DFT results

A surface Zr atom (bonded to 6 O, and to N of the adsorbate; 1.6 Å below the adsorbate-free surface's top heavy atom) beside intact adsorbed NH3 on hydroxylated monoclinic ZrO$_2$($\bar{1}$11) surface (4.5 bridging OH/nm²) (coverage 0.75 per nm²) was studied in PBEsol ΔSCF on r2SCAN+rVV10 geometries (remark: its lab check passed, but had no case like this; a bond of the surface opens; less sure for a transition metal in a compound), where its Zr 3d5/2 binding energy shift relative to the substrate peak equals -0.30 eV.